PW6B95-D3(BJ)//ωB97X-D3(BJ) gives gaseous Ni(SiHCl2)(tmeda)Cl (tmeda: tetramethylethylenediamine) a singlet–triplet gap (E_T − E_S) of 13.6 kJ/mol. PW6B95-D3(BJ)//ωB97X-D3(BJ) predicts that gaseous MoH2(EtCp)I has a singlet–triplet gap (E_T − E_S) of 38.6 kJ/mol. PW6B95-D3(BJ)//ωB97X-D3(BJ) predicts that gaseous RuCl3F (remark: a ground state's spin is unsure) has a singlet–triplet gap (E_T − E_S) of 15.2 kJ/mol and an energy of the quintet relative to the singlet of 10.2 kJ/mol. PW6B95-D3(BJ)//ωB97X-D3(BJ) gives gaseous Ru(SiCl3)Cl3 a singlet–triplet gap (E_T − E_S) of 7.1 kJ/mol. r²SCAN-D4//ωB97X-D3(BJ) gives gaseous Ru(NH2)Cl3 a singlet–triplet gap (E_T − E_S) of 10.4 kJ/mol. PW6B95-D3(BJ)//ωB97X-D3(BJ) gives gaseous RuO(OOH)F3 a singlet–triplet gap (E_T − E_S) of 30.2 kJ/mol. PW6B95-D3(BJ)//ωB97X-D3(BJ) predicts that gaseous Mo(NH2NH)Cp2Cl has a singlet–triplet gap (E_T − E_S) of 54.8 kJ/mol.